Calculations on MgScTiCSn in Pmmm, #47 (+2.25% axial strain in the [010] direction) with HSE03 (remark: without LO-TO splitting) yield a highest zone-center phonon frequency of 590 cm-1.